monoclinic ZrO2, carbon–germanium defect pair (C(O)–Ge(Zr)); PBE0 (remark: the host may rearrange around C_O–Ge_Zr(+6); C_O–Ge_Zr(+6) may not be converged; C_O(+6) may not be converged); pair binding energy for C(O)•••••• + Ge(Zr)× -> (C(O)-Ge(Zr))•••••• (isolated defects minus complex) 1.03 eV
monoclinic HfO2 in P21/c, Ba on Hf's site next to Sn on Hf's site; PBE0; pair binding energy for Ba(Hf)′ + Sn(Hf)× -> (Ba(Hf)-Sn(Hf))′ (isolated defects minus complex) 0.56 eV; pair binding energy for Ba(Hf)′′ + Sn(Hf)× -> (Ba(Hf)-Sn(Hf))′′ (isolated defects minus complex) 0.35 eV
alpha-Al2O3 in R-3c, C on O's site next to interstitial Cu; r²SCAN (remark: C_O–Cu_i(+4) may not be converged; a level of C_O–Cu_i may be missing); pair binding energy for C(O)•• + Cu(i)•• -> (C(O)-Cu(i))•••• (isolated defects minus complex) 0.46 eV
diamond cubic Si in Fd-3m, platinum–tellurium defect pair (Pt(Si)–Te(Si)); r²SCAN; pair binding energy for Pt(Si)× + Te(Si)•• -> (Pt(Si)-Te(Si))•• (isolated defects minus complex) 0.78 eV; pair binding energy for Pt(Si)× + Te(Si)• -> (Pt(Si)-Te(Si))• (isolated defects minus complex) 1.10 eV; pair binding energy for Pt(Si)′ + Te(Si)• -> (Pt(Si)-Te(Si))× (isolated defects minus complex) 1.27 eV